{"formula": "triclinic Ag3MgCa4Sr4", "sg": "P1", "xc": "PET-OMat-S (machine-learned potential)", "remark": "doubtful: the cell and its end members may not have kept one structure", "excess enthalpy over a mechanical mixture of C2/m SrCaAg and C2/m SrCaMg [meV/atom]": 1.506}